DFT results

w-Al$_{0.67}$Sc$_{0.33}$N(0001) capacitor (Pt(111) electrodes, shorted, V = 0), 8 cation planes thick, ordered alloy with zigzag chains of the rarer cation, fcc Pt strained to fit the film, abrupt single-domain model, with 1/3 N removed and 1/3 O added for each outermost cation at its top interface, polarized away from the top interface | HSE06 band edges on the r2SCAN+rVV10 line-up (remark: this method missed its lab check) | conduction-band offset from the electrode Fermi level (P away from the interface) 2.35 eV | E$_{C}$ − E$_{F}$ at the interface that the polarisation points towards 2.55 eV | hole Schottky barrier height with polarization pointing away from the interface 1.91 eV | Schottky barrier for holes Φ$_{Bp}$ (P toward the contact) 1.72 eV
solid Mo(C4H6)3 (C4H6 has SMILES C=CC=C), molecular crystal, space group P63/m, 2 formula units per primitive cell, an ordered model of a disordered crystal | rev-vdW-DF2 | ⟨Mo–C⟩ 2.309 angstrom | shortest non-bonded C...H distance between molecules 2.73 angstrom | smallest intermolecular H–H separation 2.28 angstrom | smallest intermolecular C–C separation 3.64 angstrom
amorphous InGaZnO$_{4}$ generated with a cooling rate of 270 K/ps, Ga atom (neighbours O at 1.83, 1.86 and 1.86 Å; H at 1.63 Å; nearest metal Zn at 2.90 Å; 1.63 Å from the defect) at an O vacancy holding one H (charge +1; as H on metal; the missing O was bonded to 2 In, 1 Ga and 1 Zn; nearest metals Ga at 1.8 Å, In at 2.2 Å, In at 2.3 Å, Zn at 2.4 Å and In at 3.6 Å) | r2SCAN ΔSCF (remark: not checked against measurements; a learned potential made the glass; without the cell's charged background, about 0.2 eV higher per unit of positive charge) | Ga 2p BE shift vs. mean Ga BE of the defect-free film 0.10 eV
bond scission of adsorbed Rh(CH$_{2}$CHCH$_{2}$) that gives Rh(CH$_{2}$CHCH)* and H* on rhodium (111) | optB88-vdW//rev-vdW-DF2 (remark: this method puts whole depositions too far uphill) | ΔE$_{rxn}$ (species adsorbed separately) -0.09 eV
(101) surface of α-cristobalite SiO$_{2}$ with 4.9 single Si-OH groups per nm², RuO4 adsorbed, 1.63 nm² cell | transition-state theory on r2SCAN+rVV10 (remark: not checked against measurements) | Arrhenius E$_{a}$ for molecular desorption at 250 °C 0.34 eV | log₁₀ of the Arrhenius prefactor for desorption of the intact molecule, in s⁻¹, at 250 °C 15.1 | log10 of the first-order rate constant for molecular desorption in s⁻¹ at 150 °C 11.1 | log10 of the first-order rate constant for molecular desorption in s⁻¹ at 250 °C 11.9 | log10 of the first-order rate constant for molecular desorption in s⁻¹ at 350 °C 12.4 | log10 of the first-order rate constant for molecular desorption in s⁻¹ at 450 °C 12.7
surface reaction CH$_{2}$C(C)C(C)CH$_{2}$O_ads → CH$_{2}$C(C)C(C)CH$_{2}$_ads + O_ads on Ru(0001) with 11.8 × 10¹⁴ cm⁻² of preadsorbed O, 1.02 nm² cell | r2SCAN+rVV10//rev-vdW-DF2 (remark: the same calculation in rev-vdW-DF2 missed its lab check on clean surfaces' barriers) | activation energy (E$_{a}$) relative to the adsorbed reactant state 0.84 eV | reverse barrier referenced to the products adsorbed separately 1.62 eV | ΔE$_{a}$,app (covered − clean), with gas-phase reference states 3.65 eV
bare Mo(110), reaction MoCp2H2 → C10H11Mo* + H* (by C-H scission; MoCp2H2 = bis(cyclopentadienyl)dihydridomolybdenum) at a full inhibitor layer of acetylacetone (enol) (bound by Hacac → C5H7O2* + ½ H2; 3.3 per nm²), less one molecule per cell,, 1.54 nm² cell, gas at 10 Pa | transition-state theory on r2SCAN+rVV10 (remark: not checked against measurements; assumes that the H is carried off; the top may be a constrained point on the way into the layer; with estimated vibrations) | log10 of the site-normalized net reaction rate in s⁻¹ at 150 °C, with competing channels neglected -11.3 | log10 of the site-normalized net reaction rate in s⁻¹ at 250 °C, with competing channels neglected -9.4 | log10 of the site-normalized net reaction rate in s⁻¹ at 350 °C, with competing channels neglected -8.0
clean TiN(100), bis(ethylcyclopentadienyl)ruthenium adsorbed on a full inhibitor layer of CF3COOH (bound by CF3COOH → C2O2F3* + ½ H2; 5.6 per nm²), less one molecule per cell,, 1.78 nm² cell | r2SCAN+rVV10 | d$_{min}$(H_molecule–F_inhibitor) 2.39 angstrom | vertical distance of the precursor's Ru above the undisturbed layer's highest heavy atom 2.8 angstrom | net molecular charge in the adsorbed state (Bader partitioning) 0.28 e
an O vacancy with added 2 F near the interface of amorphous Al2O3 on amorphous InGaZn4O7, 0.2 Å into the amorphous Al2O3 from interface 1 | HISS (remark: one site in one model; not checked against measurements) | E$_{B}$ (positive = exothermic binding) from 2 atomic F, same charge 0 on both sides of the reaction 10.13 eV | passivation energy gain relative to 2 free F atoms (positive = bound), for the Fermi level at E$_{C}$ in a-InGaZn$_{4}$O$_{7}$ 10.13 eV
AlN(0001) slab with its topmost Al atoms present as 75% Al–NH$_{2}$ and 25% Al–NH$_{3}$, band of the Al-N stretch of NH3 bonded to Al (mixed with the motion of the slab's own bonds; wag of NH2 bonded to Al; 4 modes per cell), 1.0 nm² cell | PBEsol (remark: the slab has an unscreened polarization field) | intensity-weighted average harmonic wavenumber 578 cm^-1
clean (0001)-oriented α-Al$_{2}$O$_{3}$ surface, C atom (in C2H5Zn; bonded to 2 H, C and Zn) of reacted ZnEt2 (split into C2H5Zn (on O) and C2H5 (on Al)), coverage 0.73 per nm² | r2SCAN on r2SCAN+rVV10 geometries (remark: other products may be lower) | atoms-in-molecules (AIM) charge on C in the ground state -0.20 e | net Bader charge of the core-ionized carbon atom, core-hole charge included -1.10 e | gain in QTAIM electron population of the adsorbate due to the core hole (exaggerates the charge transfer) 0.17
rhombohedral NaSn$_{2}$As$_{2}$ in #166, r2SCAN structure | r2SCAN + Boltzmann transport with a constant mean free path (remark: this method missed its lab check; without dispersion, so weakly bound layers or chains may lie too far apart; the mean Hall coefficient's sign depends on the scattering that is assumed; so anisotropic that a polycrystal's value can lie far from the mean) | ordinary low-field Hall coefficient R$_{H}$ for B ∥ a at 295 K (negative for electrons) 7.57 ×10⁻¹⁰ m³/C | 295 K low-field ordinary Hall coefficient (B along c, electrons negative, holes positive) 2.11 ×10⁻¹⁰ m³/C | directional mean of the ordinary Hall coefficient for ω$_{cτ}$ ≪ 1 at 295 K (R$_{H}$ < 0 for electrons) 5.75 ×10⁻¹⁰ m³/C
orthorhombic Pd$_{2}$Al in #62, r2SCAN structure, axes b < a < c | r2SCAN + spin-orbit coupling + Boltzmann transport with a constant mean free path (remark: the same calculation in r2SCAN missed its lab check; the mean Hall coefficient's sign depends on the scattering that is assumed) | ordinary low-field Hall coefficient R$_{H}$ for B ∥ a at 295 K (negative for electrons) 0.829 ×10⁻¹⁰ m³/C | ordinary low-field Hall coefficient R$_{H}$ for B ∥ b at 295 K (negative for electrons) -1.49 ×10⁻¹⁰ m³/C | 295 K low-field ordinary Hall coefficient (B along c, electrons negative, holes positive) 0.035 ×10⁻¹⁰ m³/C | directional mean of the ordinary Hall coefficient for ω$_{cτ}$ ≪ 1 at 295 K (R$_{H}$ < 0 for electrons) -0.207 ×10⁻¹⁰ m³/C
4H phase of NdAlO$_{3}$, stress-free, space group P31c | r2SCAN+rVV10 (remark: not checked against measurements; the 4H hexagonal cell's phonons weren't tested) | mean distance between neodymium and its coordinating neighbours 2.573 angstrom | effective coordination number (ECoN) of Nd 9.2 | mean distance between aluminum and its coordinating neighbours 1.882 angstrom | effective coordination number (ECoN) of Al 5.9
gas-phase dissociative electron attachment e⁻ + Ga(NMe3) → Ga⁻ + NMe3 | r2SCAN-D4//ωB97X-D3(BJ) (remark: not checked against measurements; an atom's spin-orbit lowering may be too small) | minimum energy thermochemically required for the reaction at 0 K 0.16 eV
interstitial H near the interface of nitrided SiO2 on 4H-SiC(11-20), 6.8 Å into the 4H-SiC from interface 2, bonded to 1 C at charge +1, bonded to 4 Si at charge -1 | HSE06 (remark: one site in one model; this method missed its lab check) | trap energy E$_{T}$ − E$_{V}$ for the +1/-1 transition, with E$_{V}$ of 4H-SiC 1.80 eV | depth of the +1/-1 charge transition level below the conduction band edge of 4H-SiC 1.33 eV | (+1/-1) charge transition level above the a-SiO$_{2}$ VBM 4.40 eV | trap depth below the conduction band of amorphous SiO$_{2}$, +1/-1 transition 3.08 eV